Simulation summary

r²SCAN gives monoclinic Ag2BaIn3 (C2/m, No. 12) a number of electrons in occupied 5p states per Ba atom of 6.0, a centre of gravity of the occupied Ba 5p states with respect to the Fermi energy of -13.83 eV, a number of electrons in occupied 4d states per Ag atom of 9.8, a centre of gravity of the occupied Ag 4d states with respect to the Fermi energy of -5.04 eV, a number of electrons in occupied 5s states per In atom of 1.3 and a centre of gravity of the occupied In 5s states with respect to the Fermi energy of -5.32 eV. r²SCAN+rVV10 predicts that monoclinic AgTe5 (Cm, No. 8) has a number of electrons in occupied 4d states per Ag atom of 9.9, a centre of gravity of the occupied Ag 4d states with respect to the Fermi energy of -3.95 eV, a number of electrons in occupied 5s states per Te atom of 1.9, a centre of gravity of the occupied Te 5s states with respect to the Fermi energy of -11.12 eV, a number of electrons in occupied 5p states per Te atom of 4.1 and a centre of gravity of the occupied Te 5p states with respect to the Fermi energy of -2.78 eV.